First-principles data

RbCaScS3 in P21/m | derived from the RPA on formation and cohesion (on r2SCAN's orbitals) | heat of formation per weight by the RPA 4.592 kJ/g